clean Cu(111) surface, reaction Si(NCO)4 → Si(NCO)3* + NCO* at a full inhibitor layer of butanethiol (bound by BuSH → C4H9S* + ½ H2; 6.1 per nm²), cell footprint 1.48 nm², gas pressure set to 10 Pa | transition-state theory on rev-vdW-DF2//r2SCAN+rVV10 (remark: not checked against measurements; from a constrained structure, not a true saddle; includes a rearrangement of the surface; the final products' energy is unknown; the inhibitors move aside, over an unknown barrier; with estimated vibrations) | base-10 logarithm of the per-site net rate in s⁻¹ at 150 °C, assuming no competing reactions -69.4 | base-10 logarithm of the per-site net rate in s⁻¹ at 250 °C, assuming no competing reactions -56.5 | base-10 logarithm of the per-site net rate in s⁻¹ at 350 °C, assuming no competing reactions -47.8
hydroxylated m-HfO2(-111) (2.3 terminal OH/nm², 2.3 bridging OH/nm²), reaction O-[C3H9Si]* + Hf(NMe2)4 → O-Hf(NMe2)3* + [C3H9Si]NMe2 (Hf(NMe2)4 = tetrakis(dimethylamido)hafnium) at a full inhibitor layer of (dimethylamino)trimethylsilane (bound by SiMe3(NMe2) + H* → SiC3H9* + C2H7N; 3.1 per nm²), cell footprint 1.31 nm², gas pressure set to 10 Pa | transition-state theory on HSE06-D3(BJ)//r2SCAN+rVV10 (remark: not checked against measurements; from a constrained structure, not a true saddle; the final products' energy is unknown; with estimated vibrations) | base-10 logarithm of the per-site net rate in s⁻¹ at 150 °C, assuming no competing reactions -43.6 | base-10 logarithm of the per-site net rate in s⁻¹ at 250 °C, assuming no competing reactions -36.9 | base-10 logarithm of the per-site net rate in s⁻¹ at 350 °C, assuming no competing reactions -32.4
amorphous SiO2 with 4.1 OH per nm², reaction O-[C3H9Si]* + ZrCp(NMe2)3 → O-Zr(C5H5)(NMe2)2* + [C3H9Si]NMe2 (ZrCp(NMe2)3 = (cyclopentadienyl)tris(dimethylamido)zirconium) at a full inhibitor layer of (dimethylamino)trimethylsilane (bound by SiMe3(NMe2) + H* → SiC3H9* + C2H7N; 2.8 per nm²), less one molecule per cell,, 1.45 nm² cell, gas at 10 Pa | transition-state theory on HSE06-D3(BJ)//r2SCAN+rVV10 (remark: not checked against measurements; a higher saddle may lie on the way; a spectator ligand has slipped on or left its metal; from a constrained structure, not a true saddle; one patch of a glass that a learned potential made; the slab has a lower form; with estimated vibrations) | base-10 logarithm of the per-site net rate in s⁻¹ at 150 °C, assuming no competing reactions -29.9 | base-10 logarithm of the per-site net rate in s⁻¹ at 250 °C, assuming no competing reactions -24.8 | base-10 logarithm of the per-site net rate in s⁻¹ at 350 °C, assuming no competing reactions -21.4
clean Ru(0001) surface, reaction CoCp2 → C10H9Co* + H* (by C-H scission; CoCp2 = bis(cyclopentadienyl)cobalt) at a full inhibitor layer of acetic acid (bound by AcOH → C2H3O2* + ½ H2; 7.6 per nm²), less one molecule per cell,, cell footprint 1.57 nm², gas pressure set to 10 Pa | transition-state theory on rev-vdW-DF2//r2SCAN+rVV10 (remark: not checked against measurements; assumes that the H is carried off; with estimated vibrations) | base-10 logarithm of the per-site net rate in s⁻¹ at 150 °C, assuming no competing reactions -22.2 | base-10 logarithm of the per-site net rate in s⁻¹ at 250 °C, assuming no competing reactions -18.2 | base-10 logarithm of the per-site net rate in s⁻¹ at 350 °C, assuming no competing reactions -15.2
O-terminated TiN(111) with 1 ML O on the sites of the next N layer and H on 1/3 of the O atoms, reaction O-[C6H11]* + HfCl4 → O-HfCl3* + [C6H11]Cl at a full inhibitor layer of 3-hexyne (bound by hexyne + H* → C6H11*; 3.1 per nm²), cell footprint 1.62 nm², gas pressure set to 10 Pa | transition-state theory on rev-vdW-DF2//r2SCAN+rVV10 (remark: not checked against measurements; from a constrained structure, not a true saddle; the final products' energy is unknown; with estimated vibrations) | base-10 logarithm of the per-site net rate in s⁻¹ at 150 °C, assuming no competing reactions -50.5 | base-10 logarithm of the per-site net rate in s⁻¹ at 250 °C, assuming no competing reactions -41.2 | base-10 logarithm of the per-site net rate in s⁻¹ at 350 °C, assuming no competing reactions -34.9
clean W(110) surface, reaction [C4H9S]* + Mo(PhEt)2 → [C4H9S]Mo(PhEt)* + PhEt (Mo(PhEt)2 = bis(ethylbenzene)molybdenum) at a full inhibitor layer of butanethiol (bound by BuSH → C4H9S* + ½ H2; 6.1 per nm²), less one molecule per cell,, cell footprint 1.48 nm², gas pressure set to 10 Pa | transition-state theory on optB88-vdW//r2SCAN+rVV10 (remark: not checked against measurements; a structure isn't fully relaxed; from a constrained structure, not a true saddle; the final products' energy is unknown; the reference layer relaxed to a lower form; with estimated vibrations) | base-10 logarithm of the per-site net rate in s⁻¹ at 150 °C, assuming no competing reactions -58.7 | base-10 logarithm of the per-site net rate in s⁻¹ at 250 °C, assuming no competing reactions -48.1 | base-10 logarithm of the per-site net rate in s⁻¹ at 350 °C, assuming no competing reactions -40.8